Calculated properties

Calculations on Al2Ru2Si(107) (space group I4/mmm, no. 139) with DFT-r2SCAN yield a workfunction of 4.45 eV.